r2SCAN predicts that an O atom (bonded to 1 In and 2 Ga; 2.71 Å from the defect) at interstitial H (charge -1; as a hydroxyl; nearest metals In at 2.6 Å, In at 2.6 Å, In at 2.6 Å, Ga at 2.8 Å and In at 2.9 Å) in In-Ga-O in the amorphous phase (In:Ga at. ratio 2:1) (remark: not checked against measurements; a learned potential made the glass; it may ionize in a larger cell; metals trap two of the electrons, and in HSE06 such forms are almost never as stable as charge +1; without the cell's charged background, about 0.2 eV higher per unit of positive charge; with the core hole its sign may differ) has an initial-state chemical shift of the O 1s binding energy from its mean in the defect-free film of -0.41 eV and a ΔEB(O 1s, initial state) with respect to the same site in the defect-free cell of -0.14 eV.

r2SCAN predicts that an In atom (bonded to 6 O; 3.26 Å from the defect) at interstitial H (charge -1; as a hydroxyl; nearest metals In at 2.7 Å, In at 2.7 Å, In at 2.7 Å, In at 2.8 Å and Ga at 3.1 Å) in amorphous In-Ga-Zn oxide (In:Ga:Zn = 3:1:1) (remark: not checked against measurements; a learned potential made the glass; metals trap two of the electrons, and in HSE06 such forms are almost never as stable as charge +1; includes a lasting rearrangement of the glass; without the cell's charged background, about 0.2 eV higher per unit of positive charge; with the core hole its sign may differ) has an initial-state chemical shift of the In 1s binding energy from its mean in the defect-free film of -0.22 eV and a ΔEB(In 1s, initial state) with respect to the same site in the defect-free cell of -0.46 eV.

r2SCAN gives an Auᵢ center in MgO (magnesium oxide) (space group Fm-3m) (lowest-energy structure on the migration pathway) (remark: a rival form or path lies close; not checked against measurements) a relaxation volume in charge state -1 with the Fermi level at the valence band maximum of 45.4 Å³ and a ΔV_rel (q = -1, EF = EC) of 35.6 Å³.

r²SCAN on HSE06 geometries predicts that the V_Ga–B_Ga pair in zinc blende gallium arsenide (charge -1, spin 1, about Cs symmetry, nucleus: B with 4 As at 2.12 to 2.16 Å, part of the defect, 2.12 Å from the atom with the most spin) has a ¹¹B quadrupolar coupling constant CQ of -0.34 MHz and a ∫(ρ↑ − ρ↓) dV over the atom's Voronoi cell of 0.009 electrons.